formula, space group, system, theory, remark, result
Al6Re, No. 63, interstitial C, PBEsol + defect scattering theory, "not checked against measurements; only the initial slope, as a whole at.% may add far less; a host atom left its site as it relaxed", orientationally averaged specific residual resistivity (dilute limit) 101 μΩ cm per at.%
gas-phase ion-pair formation e⁻ + GaMe2Ph → GaMePh⁺ + CH3⁻ + e⁻, -, -, B2GP-PLYP-D3(BJ)//ωB97X-D3(BJ), not checked against measurements, thermochemical threshold at 0 K 9.04 eV